Formula; Space group; System; Method; Mean density of states in a window of roughly ±0.4 eV centred on EF [states/eV per atom]
Sr₃HfTa₂O₉; No. 65; -; r²SCAN; 0.181
Hf₅Zr₂N₇; No. 166; C_N center (site 4 of 4), x_C = 4.76%; vdW-DF-C09; 0.295